Computed values

formula  system  method  remark  ground-state QTAIM charge of Si [e]  atoms-in-molecules (AIM) charge on Si with the core vacancy present and its charge counted [e]  Bader electron gain ΔN of the adsorbate in response to core ionization (overestimates the transferred charge)
amorphous Al₂O₃ surface with OH at an areal density of 7.2 nm⁻²  Si atom (in Cl5Si2; bonded to 3 Cl and Si) of the adsorbed product of the step O-H* + Si2Cl6 → O-Si(SiCl3)Cl2* + HCl (SiCl3 = trichlorosilyl), at a coverage of 0.90/nm²  r2SCAN on r2SCAN+rVV10 geometries  one small patch, and a learned potential made the glass; the surface is metastable, as it has a lower form; the product may have lower forms  1.97  1.36  0.10